We ran PBE0-D3(BJ) on the gas-phase reaction SeCl(OEt) → SeCl + OEt and found that its interatomic distance from selenium to the oxygen atom of the leaving ligand in the reactant is 1.761 angstrom, its total Mayer-Wiberg bond order to the leaving ligand is 0.93, its relaxed force constant (1/compliance constant) of the scissile bond is 379 N/m, its net charge on the dissociating ligand in the undissociated reactant from Bader analysis is -0.44 e and its electronic dissociation energy with fragments kept at their geometries in the reactant is 255 kJ mol⁻¹.
We ran PBE0-D3(BJ) on the gas-phase reaction SeMe(OMe) → SeMe + OMe and found that its interatomic distance from selenium to the oxygen atom of the leaving ligand in the reactant is 1.797 angstrom, its total Mayer-Wiberg bond order to the leaving ligand is 0.87, its relaxed force constant (1/compliance constant) of the scissile bond is 343 N/m, its net charge on the dissociating ligand in the undissociated reactant from Bader analysis is -0.49 e and its electronic dissociation energy with fragments kept at their geometries in the reactant is 239 kJ mol⁻¹.